DFT results

| crystal | case | functional | remark | largest harmonic vibrational wavenumber with only the defect atoms free to move [cm⁻¹] | Bader charge on that Cl atom [e] |
|---|---|---|---|---|---|
| interstitial Cl in amorphous InGaZnO4 of low density (5.24 g/cm³) | charge -1, as a chloride ion, with Cl bonded to Zn at 2.39 Å, In at 2.79 Å | r²SCAN | a learned potential made the glass | 223 | -0.69 |